DFT results

crystal	symmetry	functional	remark	total magnetic moment per atom [μ_B/atom]
monoclinic AlNbO4	-	r2SCAN meta-GGA	-	0.00
zinc blende CdSe	-	r²SCAN+rVV10	-	0.00
Zn2Mo3O8	P63mc, #186	HSE06 hybrid DFT	-	0.00
LiCaP	Pnma, #62	r2SCAN meta-GGA	-	0.00
AuIn2	Fm-3m	r2SCAN meta-GGA	-	0.00
Bi2WO6	Cmce, #64	r²SCAN+U	-	0.00
spinel Sn3N4	-	HSE06 hybrid DFT	-	0.00
FeNiPt6	P4/mmm, #123	r2SCAN meta-GGA	-	0.77
MoGe	P213	r2SCAN meta-GGA	-	0.00
SrCu3Hf4O12	Im-3, #204	r²SCAN+U	-	0.00
Ca3InN	Pm-3m	r2SCAN meta-GGA	-	0.00
orthorhombic La2CoO4	-	r2SCAN meta-GGA	-	0.00
Na3ScBr6	P-31c, #163	r2SCAN meta-GGA	-	0.00
Ni3PtSi4	P21/m	r2SCAN meta-GGA	-	0.00
Mn5Ga3Ge2	Cmcm, #63	r2SCAN meta-GGA	the magnetic order is undecided	0.00
PdSeS	P212121, #19	r2SCAN meta-GGA	-	0.00
Sr2Pb3O8	C2/m, #12	r2SCAN meta-GGA	-	0.00
Ti7Ni3	P4/mmm, #123	r2SCAN meta-GGA	-	0.00
MgVF5	C2/c, #15	r²SCAN+U	-	0.00
Si2Se	Cmcm, #63	r2SCAN meta-GGA	-	0.00
TiTaTe4	P-3m1, #164	r²SCAN+rVV10	-	0.00
Li3Ca2Ni3N3	P-62m, #189	r2SCAN meta-GGA	the magnetic order is undecided	0.14
Ti5NbC3	C2/m, #12	r2SCAN meta-GGA	the magnetic order is undecided	0.04
ordered Hg0.75Cd0.25S	I-42m, #121	r²SCAN+rVV10	-	0.00